TlIn2PaSe4 (P2/m) by r2SCAN+rVV10 -> per-atom electron population of the occupied Tl(6s) states 1.9, occupied Tl 6s band centre relative to EF -5.22 eV, per-atom electron population of the occupied Tl(6p) states 1.0, per-atom electron population of the occupied In(5s) states 1.7, occupied In 5s band centre relative to EF -4.08 eV, per-atom electron population of the occupied In(5p) states 1.1
lanthanum nickel carbide La3NiC4 (C2/m, monoclinic) by r2SCAN -> per-atom electron population of the occupied La(5d) states 2.0, occupied La 5d band centre relative to EF -2.75 eV, per-atom electron population of the occupied La(4f) states 0.2, occupied La 4f band centre relative to EF -2.36 eV, per-atom electron population of the occupied Ni(3d) states 8.7, occupied Ni 3d band centre relative to EF -3.01 eV
C14H12N2O6Zn (C2/c, monoclinic) by r2SCAN+rVV10 -> per-atom electron population of the occupied C(2p) states 2.6, centre of gravity of the occupied C 2p states with respect to the top of the valence band -4.85 eV, per-atom electron population of the occupied O(2p) states 4.9, centre of gravity of the occupied O 2p states with respect to the top of the valence band -4.09 eV
manganese palladium phosphide MnPdP (P-62m, hexagonal) by r2SCAN -> per-atom electron population of the occupied Mn(3d) states 5.7, occupied Mn 3d band centre relative to EF -2.81 eV, per-atom electron population of the occupied Pd(4d) states 9.2, occupied Pd 4d band centre relative to EF -3.51 eV, per-atom electron population of the occupied P(3p) states 3.8, occupied P 3p band centre relative to EF -4.91 eV